{"compound": "trigonal Co₂F₆Sr", "space_group": "#162", "method": "r2SCAN+U and HSE06", "clamped-ion dielectric permittivity ε(∞)": 2.15, "ionic permittivity": 4.28, "RI": 1.47, "optical anisotropy Δn": 0.034, "reflectivity below the band gap": 0.036, "electronic polarizability [Å³ per formula unit]": 8.54}